Computed values

wurtzite AlN in P63mc, Ga on Al's site next to a vacancy of N, charge -2, spin 1/2, about Cs symmetry, nucleus: Al with 3 N at 1.99 to 2.01 Å, with the most spin / DD-PBE0 on HSE06 geometries / quadrupole coupling eQVzz/h of ²⁷Al: 5.20 MHz / net spin on the atom (in its Voronoi cell): 0.227 electrons